DFT results

r2SCAN gives a neutral vacant Ta site (Va_Ta) in Ti2WTa2C5 (titanium tungsten tantalum carbide) (space group R-3m, No. 166) (40-site supercell) a mean outward shift of the defect site's first shell of neighbours of 0.057 Å and a largest shift of a host atom of 0.119 Å. r2SCAN predicts that a neutral vacant Pd site (Va_Pd) in ZrPd2Sb (zirconium palladium antimonide) (space group P6_3/mmc, No. 194) (32-site supercell) has a mean outward shift of the defect site's first shell of neighbours of -0.089 Å and a largest shift of a host atom of 0.212 Å. rVV10 predicts that a neutral Mo vacancy (next to 6 Te) in TaMoSe2Te2 (space group P3m1) (36-atom cell) has a mean outward shift of the defect site's first shell of neighbours of -0.066 Å and a largest shift of a host atom of 0.080 Å. r2SCAN predicts that neutral Bi on the Sc site (Bi_Sc) in ScBiO3 (scandium bismuth oxide) (space group R-3, No. 148) (30-site supercell) has a mean outward shift of the defect site's first shell of neighbours of 0.169 Å and a largest shift of a host atom of 0.690 Å. HSE06 gives a neutral vacant Sb site (Va_Sb) in KSb4F13 (space group I-4, No. 82) (36-site supercell) a mean outward shift of the defect site's first shell of neighbours of 0.895 Å and a largest shift of a host atom of 1.817 Å. r2SCAN gives a neutral vacant Nb site (Va_Nb) in Nb2Ni3Si (niobium nickel silicide) (space group R-3m, No. 166) (24-site supercell) a mean outward shift of the defect site's first shell of neighbours of -0.041 Å and a largest shift of a host atom of 0.217 Å. r2SCAN gives a neutral vacant Ta site (Va_Ta) in NaBa3Ta2O9 (sodium barium tantalum oxide) (space group P-3m1, No. 164) (45-site supercell) a mean outward shift of the defect site's first shell of neighbours of -0.223 Å and a largest shift of a host atom of 0.759 Å. PBEsol predicts that a neutral vacant In site (Va_In) (site 1 of 5) in ordered In0.625Al0.375Sb (space group Cm, No. 8) (48-site supercell) has a mean outward shift of the defect site's first shell of neighbours of -0.503 Å and a largest shift of a host atom of 0.571 Å. PBEsol gives a neutral vacant Pd site (Va_Pd) (next to 1 Fe and 11 Pd) in FePd8 intermetallic (space group I4/mmm, No. 139) (27-site supercell) a mean outward shift of the defect site's first shell of neighbours of -0.034 Å and a largest shift of a host atom of 0.068 Å. r2SCAN predicts that a neutral K vacancy in KCdFCl2 (space group P21/m) (30-atom cell) has a mean outward shift of the defect site's first shell of neighbours of 0.238 Å and a largest shift of a host atom of 0.496 Å. HSE06 gives neutral Se on the Te site (Se_Te) in Zn4S2SeTe (space group P-4m2, No. 115) (32-site supercell) a mean outward shift of the defect site's first shell of neighbours of -0.124 Å and a largest shift of a host atom of 0.125 Å. r2SCAN predicts that a neutral vacant P site (Va_P) (site 4 of 4) in Ga6P4AsSb (space group Pm, No. 6) (24-site supercell) has a mean outward shift of the defect site's first shell of neighbours of -0.179 Å and a largest shift of a host atom of 0.761 Å. r2SCAN gives a neutral Mg-on-Sn antisite in Mg2Au4CuSn (space group R-3m) (32-atom cell) a mean outward shift of the defect site's first shell of neighbours of -0.049 Å and a largest shift of a host atom of 0.152 Å. r2SCAN gives a neutral vacant Ga site (Va_Ga) (site 3 of 3) in Ga3BN2As2 (space group Cm, No. 8) (32-site supercell) (remark: doubtful: the result may have an error that comes from the set-up or the analysis) a mean outward shift of the defect site's first shell of neighbours of 0.381 Å. r2SCAN gives neutral Nb on the Ru site (Nb_Ru) (site 1 of 3) in Nb2Ru3Ni3Al4 intermetallic (space group P1, No. 1) (36-site supercell) a mean outward shift of the defect site's first shell of neighbours of 0.033 Å and a largest shift of a host atom of 0.100 Å. r2SCAN predicts that a neutral vacant Cs site (Va_Cs) in Cs2SiH6 (space group Fm-3m, No. 225) (36-site supercell) has a mean outward shift of the defect site's first shell of neighbours of 0.073 Å and a largest shift of a host atom of 0.080 Å. r2SCAN predicts that neutral Zn on the Te site (Zn_Te) (site 3 of 6) in HgZn5Te6 (mercury zinc telluride) (space group P3m1, No. 156) (36-site supercell) has a mean outward shift of the defect site's first shell of neighbours of -0.088 Å and a largest shift of a host atom of 0.095 Å. r2SCAN predicts that a neutral V-on-Mg antisite (site 2 of 3) in Mg3VO4 (space group P2/c) (32-atom cell) has a mean outward shift of the defect site's first shell of neighbours of 0.036 Å and a largest shift of a host atom of 0.042 Å. r2SCAN predicts that a neutral Si vacancy (site 2 of 2) in PtPdSi2 (space group P21/m) (32-atom cell) has a mean outward shift of the defect site's first shell of neighbours of -0.001 Å and a largest shift of a host atom of 0.162 Å. HSE06 predicts that neutral Ta on the Ge site (Ta_Ge) (site 1 of 2) in ScGe2TaO8 (space group I-4, No. 82) (24-site supercell) has a mean outward shift of the defect site's first shell of neighbours of 0.096 Å and a largest shift of a host atom of 0.199 Å. r2SCAN predicts that neutral Si on the Ge site (Si_Ge) (site 3 of 3) in ordered Si0.5Ge0.3Sn0.2 (space group Imm2, No. 44) (30-site supercell) has a mean outward shift of the defect site's first shell of neighbours of -0.037 Å and a largest shift of a host atom of 0.039 Å. r2SCAN gives neutral Ga on the As site (Ga_As) (site 1 of 4) in AlGa6As4Sb3 (space group Cm, No. 8) (42-site supercell) a mean outward shift of the defect site's first shell of neighbours of -0.035 Å and a largest shift of a host atom of 0.042 Å. r2SCAN gives a neutral Si-on-Au antisite in SrAuSi (space group P63/mmc) (24-atom cell) a mean outward shift of the defect site's first shell of neighbours of -0.072 Å and a largest shift of a host atom of 0.072 Å. r2SCAN gives a neutral Zr vacancy (site 2 of 4) in Hf4Zr4CN7 (space group Cm) (48-atom cell) a mean outward shift of the defect site's first shell of neighbours of 0.073 Å and a largest shift of a host atom of 0.111 Å. r2SCAN predicts that a neutral vacant Ni site (Va_Ni) in Ba2NiAuAs2 (barium nickel gold arsenide) (space group P-6m2, No. 187) (24-site supercell) has a mean outward shift of the defect site's first shell of neighbours of 0.242 Å and a largest shift of a host atom of 0.242 Å. r2SCAN gives a neutral vacant Al site (Va_Al) (5-fold site) in La2CuGa4Al3 intermetallic (space group P-4m2, No. 115) (30-site supercell) a mean outward shift of the defect site's first shell of neighbours of -0.261 Å and a largest shift of a host atom of 0.313 Å. r2SCAN+D3(BJ) predicts that a neutral vacant Se site (Va_Se) (site 2 of 4) in ordered Ga0.75Al0.25Se (space group P6_3mc, No. 186) (48-site supercell) has a mean outward shift of the defect site's first shell of neighbours of -0.325 Å and a largest shift of a host atom of 0.326 Å. r2SCAN predicts that neutral Sr on the Ca site (Sr_Ca) (site 3 of 3) in SrCa5Ag6 intermetallic (space group P2/m, No. 10) (24-site supercell) has a mean outward shift of the defect site's first shell of neighbours of 0.100 Å and a largest shift of a host atom of 0.109 Å. HSE06 predicts that a neutral vacant S site (Va_S) (site 3 of 4) in Cd2MgS2Se (space group Cm, No. 8) (36-site supercell) has a mean outward shift of the defect site's first shell of neighbours of -0.065 Å and a largest shift of a host atom of 1.166 Å. HSE06 predicts that a neutral vacant F site (Va_F) (next to 1 Li, 1 Na and 2 Y) in NaLiY2F8 (sodium lithium yttrium fluoride) (space group Cmcm, No. 63) (24-site supercell) has a mean outward shift of the defect site's first shell of neighbours of 0.070 Å and a largest shift of a host atom of 0.306 Å. r2SCAN gives a neutral As vacancy in InGa3P3As (space group Amm2) (32-atom cell) a mean outward shift of the defect site's first shell of neighbours of -0.066 Å and a largest shift of a host atom of 0.497 Å. r2SCAN predicts that a neutral vacant Na site (Va_Na) in NaAlSi (sodium aluminum silicide) (space group P4/nmm, No. 129) (24-site supercell) has a mean outward shift of the defect site's first shell of neighbours of -0.046 Å and a largest shift of a host atom of 0.112 Å.